Within PBE0-D3(BJ), the gas-phase reaction [CaCl2]2 → 2 CaCl2 (remark: not checked against measurements) is found to have a dissociation enthalpy at 298 K of 217.6 kJ/mol and a reaction entropy at 298 K and 1 bar of 162 J/(mol K).
Within ωB97M-V//PBE0-D3(BJ), the gas-phase reaction [NbI5]2 → 2 NbI5 (remark: not checked against measurements) is found to have a dissociation enthalpy at 298 K of 63.7 kJ/mol, a Gibbs energy of reaction at 298 K and 1 bar of 3 kJ/mol, a Gibbs energy of reaction at 500 K and 1 bar of -43 kJ/mol and a Gibbs energy of reaction at 700 K and 1 bar of -89 kJ/mol.
Within PBE0-D3(BJ), the gas-phase reaction [Y(OiPr)3]2 → 2 Y(OiPr)3 (remark: not checked against measurements) is found to have a dissociation enthalpy at 298 K of 280.0 kJ/mol and a reaction entropy at 298 K and 1 bar of 266 J/(mol K).
Within ωB97M-V//PBE0-D3(BJ), the gas-phase reaction [LaPh3]2 → 2 LaPh3 (remark: not checked against measurements) is found to have a dissociation enthalpy at 298 K of 287.5 kJ/mol, a Gibbs energy of reaction at 298 K and 1 bar of 212 kJ/mol, a Gibbs energy of reaction at 500 K and 1 bar of 159 kJ/mol and a Gibbs energy of reaction at 700 K and 1 bar of 107 kJ/mol.
Within PBE0-D3(BJ), the gas-phase reaction [Al(NMe2)3]2 → 2 Al(NMe2)3 (remark: not checked against measurements) is found to have a dissociation enthalpy at 298 K of 200.9 kJ/mol and a reaction entropy at 298 K and 1 bar of 208 J/(mol K).
Within ωB97M(2)//PBE0-D3(BJ), the gas-phase reaction [SnI4]2 → 2 SnI4 (remark: the dimer is a loose pair) is found to have a dissociation enthalpy at 298 K of 19.7 kJ/mol.
the gas-phase reaction [ScCl3]2 → 2 ScCl3 was studied in r2SCAN-D4//PBE0-D3(BJ) (remark: not checked against measurements), where its dissociation enthalpy at 298 K equals 195.7 kJ/mol.
the gas-phase reaction [MgI2]2 → 2 MgI2 was studied in CCSD(T)//PBE0-D3(BJ) (remark: not checked against measurements), where its dissociation enthalpy at 298 K equals 141.5 kJ/mol.
Within ωB97M-V//PBE0-D3(BJ), the gas-phase reaction [ZrEt4]2 → 2 ZrEt4 (remark: not checked against measurements) is found to have a dissociation enthalpy at 298 K of 80.8 kJ/mol, a Gibbs energy of reaction at 298 K and 1 bar of -8 kJ/mol, a Gibbs energy of reaction at 500 K and 1 bar of -62 kJ/mol and a Gibbs energy of reaction at 700 K and 1 bar of -114 kJ/mol.
the gas-phase reaction [Mo(NH2)5]2 → 2 Mo(NH2)5 was studied in ωB97M(2)//PBE0-D3(BJ) (remark: not checked against measurements; a ground state's spin is unsure), where its dissociation enthalpy at 298 K equals 64.6 kJ/mol.
Within CCSD(T)//PBE0-D3(BJ), the gas-phase reaction [GeI2]2 → 2 GeI2 (remark: not checked against measurements) is found to have a dissociation enthalpy at 298 K of 89.4 kJ/mol.
Within r2SCAN-D4//PBE0-D3(BJ), the gas-phase reaction [TiCl4]2 → 2 TiCl4 (remark: not checked against measurements; the dimer is a loose pair) is found to have a dissociation enthalpy at 298 K of 8.5 kJ/mol.
Within ωB97M(2)//PBE0-D3(BJ), the gas-phase reaction [ScPh3]2 → 2 ScPh3 (remark: not checked against measurements) is found to have a dissociation enthalpy at 298 K of 302.3 kJ/mol.
Within ωB97M(2)//PBE0-D3(BJ), the gas-phase reaction [GaMe2I]2 → 2 GaMe2I is found to have a dissociation enthalpy at 298 K of 93.1 kJ/mol.
Within rev-vdW-DF2//PBE0-D3(BJ), the gas-phase reaction Al2(N(CH3)2)6 → 2 Al(N(CH3)2)3 (remark: not checked against measurements) is found to have a dissociation enthalpy at 298 K of 175.1 kJ/mol.
the gas-phase reaction [Al(OMe)3]2 → 2 Al(OMe)3 was studied in r2SCAN-D4//PBE0-D3(BJ) (remark: not checked against measurements), where its dissociation enthalpy at 298 K equals 267.9 kJ/mol.
Within PBE0-D3(BJ), the gas-phase reaction [ZnMe(SH)]2 → 2 ZnMe(SH) (remark: not checked against measurements) is found to have a dissociation enthalpy at 298 K of 80.4 kJ/mol and a reaction entropy at 298 K and 1 bar of 168 J/(mol K).
Within r2SCAN-D4//PBE0-D3(BJ), the gas-phase reaction [BCl3]2 → 2 BCl3 (remark: not checked against measurements; the dimer is a loose pair) is found to have a dissociation enthalpy at 298 K of 7.3 kJ/mol.
Within ωB97M-V//PBE0-D3(BJ), the gas-phase reaction [Mg(OSiMe3)2]2 → 2 Mg(OSiMe3)2 (remark: not checked against measurements) is found to have a dissociation enthalpy at 298 K of 273.1 kJ/mol, a Gibbs energy of reaction at 298 K and 1 bar of 210 kJ/mol, a Gibbs energy of reaction at 500 K and 1 bar of 164 kJ/mol and a Gibbs energy of reaction at 700 K and 1 bar of 119 kJ/mol.
the gas-phase reaction [Sc(vinyl)3]2 → 2 Sc(vinyl)3 was studied in CCSD(T)//PBE0-D3(BJ) (remark: not checked against measurements), where its dissociation enthalpy at 298 K equals 184.3 kJ/mol.
Within PBE0-D3(BJ), the gas-phase reaction [InCl2(NEtMe)]2 → 2 InCl2(NEtMe) (remark: not checked against measurements) is found to have a dissociation enthalpy at 298 K of 242.4 kJ/mol and a reaction entropy at 298 K and 1 bar of 225 J/(mol K).
the gas-phase reaction [BH2(OMe)]2 → 2 BH2(OMe) was studied in ωB97M(2)//PBE0-D3(BJ) (remark: not checked against measurements), where its dissociation enthalpy at 298 K equals 45.0 kJ/mol.
the gas-phase reaction Ti2I8 → 2 TiI4 was studied in RPBE//PBE0-D3(BJ) (remark: not checked against measurements), where its dissociation enthalpy at 298 K equals -20.6 kJ/mol.
Within optB88-vdW//PBE0-D3(BJ), the gas-phase reaction Ti2Br8 → 2 TiBr4 (remark: not checked against measurements) is found to have a dissociation enthalpy at 298 K of 12.5 kJ/mol.